Calculated properties

We ran r2SCAN on hexagonal HfWC2 (P63/mmc) and found that its volume per atom is 11.3 Å3/atom.

When orthorhombic CsSeH (Pnna) is calculated with HSE06, the net spin moment is 0.00 μB per atom.

We ran r2SCAN on H in an interstitial position (H_{i}) in rhombohedral ZrTaC2 (R-3m) and found that its change in total cell magnetisation on addition of one hydrogen atom is 0.00 μ_B.

When Ca6Zn2As2Se5 (R-3m) (compare: mixture) is calculated with PBEsol against the same mixture relaxed again, the ΔE vs. competing-phase mixture (PBEsol) is 1 meV/atom.

We ran r2SCAN on O in an interstitial position (O_{i}) in hexagonal HfTe (P-6m2) and found that its interstitial oxygen binding energy is 4.07 eV, its change in cell volume induced by one extra oxygen atom is 9.0 Å^3 and its change in total cell magnetisation on addition of one oxygen atom is 0.00 μ_B.

When orthorhombic Ga2SiSe5 (C2221) is calculated with r²SCAN+rVV10, the net spin moment is 0.00 μB per atom.

When tetragonal Mg4AlSbTe4 (I-4) is calculated with r²SCAN+rVV10, the ρ is 3.84 g/cm^3, the E_compound − E_competing phases is 115 meV/atom and the cohesive energy is 3.14 eV per atom.

When monoclinic AuAl (C2/m) is calculated with r2SCAN, the volume per atom is 17.8 Å3/atom.

We ran r2SCAN on the (10-1) surface of Al15Ti8IrO40 (Pm) and found that its specific surface energy is 1.07 J/m^2.

We ran r2SCAN on monoclinic Nb11WB12O (Pm) (spin polarization neglected) and found that its ρ is 7.98 g/cm^3, its cohesive energy is 6.98 eV per atom and its density of states at the Fermi level is 0.29 per eV per atom.

When orthorhombic NaGeB3 (Amm2) is calculated with r²SCAN+rVV10, the net spin moment is 0.00 μB per atom.

We ran HSE06 on trigonal RbSr2GdSn12O16 (P3) and found that its theoretical band gap is 2.50 eV.

We ran the study of adsorption in BEEF-vdW (on RPBE's structures) on the (10-1) surface plane of monoclinic NbSiP (C2/m) and found that its BEEF-vdW ensemble uncertainty in the H adsorption energy is 0.06 eV.

When hexagonal NiO (P63/mmc) is calculated with r²SCAN+U, the largest local moment is 1.65 μ_B, the magnetization is 0.00 T and the energy of the lowest non-ferromagnetic order relative to the ferromagnetic state is -86 meV per magnetic atom. Experimentally, NiO (Fm-3m) has an ordered moment of 1.8 μB (for Ni, neutron diffraction).

When cubic Cs2LiScCl6 (Fm-3m) is calculated with r²SCAN+rVV10, the E_f is -2.47 eV per atom.

When monoclinic Mg15BeO16 (Cm) is calculated with r²SCAN0, the net spin moment is 0.00 μB per atom.

We ran r²SCAN+rVV10 on KAl5Sb4Te2 (I-4m2) and found that its net spin moment is 0.00 μB per atom.

We ran r2SCAN on tetragonal CaPaSb2 (I41/amd) and found that its net spin moment is 0.25 μB per atom.

When monoclinic LiVO2(OH)2 (P21) is calculated with r²SCAN+D4, the net spin moment is 0.00 μB per atom.

When tetragonal NdCoGe (P4/nmm) is calculated with r²SCAN+rVV10, the E_f is -0.62 eV per atom.

We ran HSE06+D3 on 2H-SiC (P63mc) and found that its theoretical smallest direct gap is 5.11 eV, its ρ is 3.31 g/cm^3 and its E_compound − E_competing phases is -350 meV/atom. In experiments on SiC (P63mc), the density is 3.2 g/cm³ (2H wurtzite, single crystal, X-ray density, X-ray diffraction). In experiments on SiC (3C, F-43m), the smallest direct gap is 6.0 eV (298 K).

We ran PBEsol on tetragonal Ac3Ni4Rh2B6C3 (I4/mmm) and found that its net spin moment is 0.00 μB per atom.

We ran r2SCAN on HfZrO4 (P-1) and found that its bulk elastic modulus is 198 GPa.

When rhombohedral K6YZr4Se10 (R-3m) is calculated with r²SCAN+rVV10, the volume per atom is 27.2 Å3/atom.

We ran r2SCAN on cubic CePt4In (F-43m) and found that its theoretical band gap is 0.00 eV. When it is measured, the band gap is 0 eV (cubic, a metal, no gap).

When orthorhombic Mg2AlO2(BO3) (Pbam) is calculated with r2SCAN, the net spin moment is 0.00 μB per atom.

We ran r2SCAN on LiTeOF5 (P-1) and found that its bulk elastic modulus is 10 GPa.

We ran r2SCAN on a neutral vacant Cu site (Va_{Cu}) in enargite-type Cu3PSe4 and found that its M_tot(with vacancy) − M_tot(pristine) is 0.00 μ_B.

We ran r2SCAN on orthorhombic RbK2AuO (I212121) and found that its net spin moment is 0.00 μB per atom.

We ran TASK on orthorhombic LuHfTaN4 (Cmc21) and found that its theoretical band gap is 0.64 eV.

When the (221) surface plane of tetragonal NiCuZn2 (P4/mmm) (spin polarization neglected) is calculated with r2SCAN, the WF is 4.46 eV.

We ran r2SCAN on the (01-12) surface plane of trigonal Fe3Rh2Ga (P-3m1) and found that its adsorption energy E_ads of O at the r2SCAN level is -1.16 eV.